Simulation summary

1. AlH(N(CH3)2) adsorbed on Al-terminated Al3Ta(110): rev-vdW-DF2 (remark: this method missed its lab check) formation energy w.r.t. Al(s) + CH4(g) + NH3(g) + H2(g) 0.52 eV
2. Ru(CO)3 adsorbed on Ru(0001) precovered with 7.9 O per nm², 1.02 nm² cell: RPBE//rev-vdW-DF2 (remark: the same calculation in rev-vdW-DF2 missed its lab check on clean surfaces) formation energy w.r.t. Ru(s) + CH4(g) + H2O(g) + H2(g) 6.05 eV, coverage-induced change in adsorption energy from the clean surface (positive if weaker) 1.10 eV